Simulation summary

compound & system & method & remark & result \\
\hline
a-In-Ga-Zn-O (In:Ga:Zn = 1:2:1) containing an H_i defect & 8-site average, local environment 1 Ga + 1 Zn & HSE06 & a learned potential made the glass; not checked against measurements; in r2SCAN it would probably ionise first at some sites & lowest saddle-point energy relative to the initial site for one H hop between metals, q = -1 0.79 eV \\
a-In-Ga-Zn-O (In:Ga:Zn = 1:4:1) containing an H_i defect & site-averaged (n = 3), hydroxyl O bound to 1 In and 2 Ga & HSE06 & a learned potential made the glass; not checked against measurements & minimum single-hop proton migration barrier to another O, q = +1 0.69 eV \\
oxygen vacancy in low-density amorphous InGaZnO$_4$ (5.53 g/cm³) & mean over 4 sampled sites, local environment of O: 2 In + 1 Ga & HSE06 & a learned potential made the glass; not checked against measurements & E$_a$,min (single vacancy hop, q = +2) 0.65 eV \\
a-In-Ga-Zn-O (In:Ga:Zn = 1:3:2) containing an H_i defect & averaged over 3 sites surrounded by 1 Ga & HSE06 & a learned potential made the glass; not checked against measurements; in r2SCAN it would probably ionise first at some sites; a larger cell would probably lower r2SCAN's barrier at some sites & minimum one-step migration barrier of H from a metal cation to a lattice oxygen, giving OH, in the -1 charge state 1.17 eV \\
amorphous indium zinc oxide (In:Zn = 1:3 in atomic ratio) with interstitial hydrogen & site average & HSE06 & a learned potential made the glass; not checked against measurements & minimum single-hop proton migration barrier to another O, q = +1 0.60 eV \\
an O vacancy holding one H in amorphous In-Ga oxide (In:Ga = 3:1) & mean over sites & HSE06 & a learned potential made the glass; not checked against measurements; in r2SCAN it would probably ionise first at some sites & minimum one-step migration barrier of H from a metal cation to a lattice oxygen, giving OH, in the +1 charge state 1.21 eV; lowest saddle-point energy relative to the initial site for one H hop between metals, q = +1 1.59 eV \\
interstitial H in amorphous In-Ga-Zn oxide (In:Ga:Zn = 2:1:2) & mean over 3 sites with 1 In + 2 Zn around the hydroxyl's O & HSE06 & a learned potential made the glass; not checked against measurements & minimum single-hop proton migration barrier to another O, q = +1 0.79 eV \\
amorphous indium gallium oxide (In:Ga = 1:1 in atomic ratio) with interstitial hydrogen & site average & HSE06 & a learned potential made the glass; not checked against measurements; only 9 of 32 sites gave a value; in r2SCAN it would probably ionise first at some sites; a larger cell would probably lower r2SCAN's barrier at some sites & minimum one-step migration barrier of H from a metal cation to a lattice oxygen, giving OH, in the -1 charge state 1.15 eV \\
two H sitting in one O vacancy of amorphous Ga-Zn oxide having Ga:Zn = 2:1 & site average & HISS & a learned potential made the glass; not checked against measurements & lowest saddle-point energy relative to the initial site for one H hop between metals, q = 0 0.92 eV; minimum elementary-step reaction barrier from two metal-coordinated H to H$_2$ (defect charge 0) 1.58 eV; lowest single-hop activation energy E$_a$ for hydroxyl formation by one of two metal-bound H, the other staying on a metal (charge 0) 2.00 eV \\
O vacancy with one H inside, in amorphous InGaO (cation ratio In:Ga = 2:1) & 9-site average, local environment 2 In + 1 Ga & HSE06 & a learned potential made the glass; not checked against measurements; in r2SCAN it would probably ionise first at some sites & minimum one-step migration barrier of H from a metal cation to a lattice oxygen, giving OH, in the +1 charge state 1.18 eV \\
an O vacancy holding two H in amorphous In-Ga-Zn oxide (In:Ga:Zn = 3:1:2) & mean over sites & DD-PBE0 & a learned potential made the glass; not checked against measurements; in r2SCAN it would probably ionise first at some sites; a larger cell would probably lower r2SCAN's barrier at most sites & minimum elementary-step reaction barrier from two metal-coordinated H to H$_2$ (defect charge 0) 1.16 eV \\
amorphous indium zinc oxide (In:Zn = 5:1 in atomic ratio) with interstitial hydrogen & site average & HISS & a learned potential made the glass; not checked against measurements & minimum single-hop proton migration barrier to another O, q = +1 0.74 eV \\
V_O+2H complex in a-InGaZnO (In:Ga:Zn = 1:1:4) & site average & HISS & a learned potential made the glass; not checked against measurements; a larger cell would probably lower r2SCAN's barrier at some sites & minimum elementary-step reaction barrier from two metal-coordinated H to H$_2$ (defect charge 0) 1.87 eV \\
V_O+2H complex in a-InGaZnO (In:Ga:Zn = 2:3:1) & site average & HSE06 (relaxed in HSE06) & a learned potential made the glass; not checked against measurements; in r2SCAN it would probably ionise first at some sites & lowest saddle-point energy relative to the initial site for one H hop between metals, q = 0 1.03 eV \\
O vacancy with one H inside, in amorphous GaZnO (cation ratio Ga:Zn = 1:2) & site average & HSE06 (relaxed in HSE06) & a learned potential made the glass; not checked against measurements & minimum one-step migration barrier of H from a metal cation to a lattice oxygen, giving OH, in the +1 charge state 1.34 eV; lowest saddle-point energy relative to the initial site for one H hop between metals, q = +1 1.85 eV \\
H_i in a-Ga$_2$O$_3$ & site average & r²SCAN & a learned potential made the glass; not checked against measurements; in r2SCAN it would probably ionise first at some sites & lowest saddle-point energy relative to the initial site for one H hop between metals, q = -1 0.89 eV \\
a-In-Ga-Zn-O (In:Ga:Zn = 5:1:6) containing an H_i defect & site average & HSE06 (relaxed in HSE06) & a learned potential made the glass; not checked against measurements & minimum single-hop proton migration barrier to another O, q = +1 0.61 eV \\
interstitial H$_2$ molecule in amorphous In-Ga-Zn oxide (In:Ga:Zn = 4:1:1) & mean over near-void sites & HSE06 (relaxed in HSE06) & a learned potential made the glass; not checked against measurements & lowest single-hop barrier for H$_2$ dissociation into a metal-bound H and a hydroxyl in charge state 0 0.52 eV; lowest single-hop migration barrier of H$_2$ in charge state 0 0.96 eV \\
interstitial H$_2$ molecule in amorphous In-Ga-Zn oxide (In:Ga:Zn = 3:2:1) & mean over near-void sites & HSE06 & a learned potential made the glass; not checked against measurements & lowest single-hop barrier for H$_2$ dissociation into a metal-bound H and a hydroxyl in charge state 0 0.55 eV; lowest single-hop migration barrier of H$_2$ in charge state 0 1.06 eV \\
amorphous gallium zinc oxide (Ga:Zn = 5:1 in atomic ratio) with interstitial hydrogen & averaged over 6 sites surrounded by 2 Ga & HSE06 & a learned potential made the glass; not checked against measurements & minimum one-step migration barrier of H from a metal cation to a lattice oxygen, giving OH, in the -1 charge state 1.20 eV \\
an O vacancy holding one H in amorphous In-Ga-Zn oxide (In:Ga:Zn = 2:1:1) & mean over sites & DD-PBE0 & a learned potential made the glass; not checked against measurements & minimum one-step migration barrier of H from a metal cation to a lattice oxygen, giving OH, in the +1 charge state 1.29 eV; lowest saddle-point energy relative to the initial site for one H hop between metals, q = +1 1.73 eV \\
interstitial H in amorphous In-Ga-Zn oxide (In:Ga:Zn = 3:1:1) & mean over sites & DD-PBE0 & a learned potential made the glass; not checked against measurements & minimum single-hop proton migration barrier to another O, q = +1 0.63 eV \\
V_O+2H complex in a-InGaZnO (In:Ga:Zn = 4:2:3) & site average & HISS & a learned potential made the glass; not checked against measurements; in r2SCAN it would probably ionise first at some sites; a larger cell would probably lower r2SCAN's barrier at some sites & lowest single-hop activation energy E$_a$ for hydroxyl formation by one of two metal-bound H, the other staying on a metal (charge 0) 1.14 eV \\
amorphous indium zinc oxide (In:Zn = 1:2 in atomic ratio) with interstitial hydrogen & site average & HISS & a learned potential made the glass; not checked against measurements; only 5 of 28 sites gave a value; in r2SCAN it would probably ionise first at some sites; a larger cell would probably lower r2SCAN's barrier at most sites & minimum one-step migration barrier of H from a metal cation to a lattice oxygen, giving OH, in the -1 charge state 1.21 eV \\
amorphous gallium zinc oxide (Ga:Zn = 1:1 in atomic ratio) with interstitial hydrogen & site average & HSE06 & a learned potential made the glass; not checked against measurements; in r2SCAN it would probably ionise first at some sites; a larger cell would probably lower r2SCAN's barrier at some sites & minimum one-step migration barrier of H from a metal cation to a lattice oxygen, giving OH, in the -1 charge state 1.41 eV \\
an O vacancy holding two H in amorphous In-Zn oxide (In:Zn = 1:5) & mean over sites & HSE06 (relaxed in HSE06) & a learned potential made the glass; not checked against measurements; in r2SCAN it would probably ionise first at some sites; a larger cell would probably lower r2SCAN's barrier at most sites & minimum elementary-step reaction barrier from two metal-coordinated H to H$_2$ (defect charge 0) 1.40 eV \\
substitutional hydrogen on an oxygen site, H_O, in amorphous indium tin zinc oxide (In:Sn:Zn = 3:1:2) & site average & HSE06 (relaxed in HSE06) & a learned potential made the glass; not checked against measurements; in r2SCAN it would probably ionise first at some sites & minimum one-step migration barrier of H from a metal cation to a lattice oxygen, giving OH, in the +1 charge state 1.15 eV; lowest saddle-point energy relative to the initial site for one H hop between metals, q = +1 1.47 eV \\
an O vacancy holding one H in amorphous In2O3 & mean over sites & HISS & a learned potential made the glass; not checked against measurements; in r2SCAN it would probably ionise first at most sites & lowest saddle-point energy relative to the initial site for one H hop between metals, q = +1 1.90 eV \\
two H sitting in one O vacancy of amorphous Ga-Zn oxide having Ga:Zn = 1:5 & site average & HSE06 (relaxed in HSE06) & a learned potential made the glass; not checked against measurements & lowest saddle-point energy relative to the initial site for one H hop between metals, q = 0 0.69 eV; lowest single-hop activation energy E$_a$ for hydroxyl formation by one of two metal-bound H, the other staying on a metal (charge 0) 1.96 eV; minimum elementary-step reaction barrier from two metal-coordinated H to H$_2$ (defect charge 0) 1.88 eV \\
a-In-Ga-Zn-O (In:Ga:Zn = 2:1:3) containing an H_i defect & site average & HISS & a learned potential made the glass; not checked against measurements; only 10 of 28 sites gave a value; in r2SCAN it would probably ionise first at some sites; a larger cell would probably lower r2SCAN's barrier at most sites & minimum one-step migration barrier of H from a metal cation to a lattice oxygen, giving OH, in the -1 charge state 1.21 eV \\
an O vacancy in amorphous In-Ga oxide (In:Ga = 1:5) & mean over 3 sites with 4 Ga around the O site & HSE06 & a learned potential made the glass; not checked against measurements & E$_a$,min (single vacancy hop, q = +2) 1.04 eV \\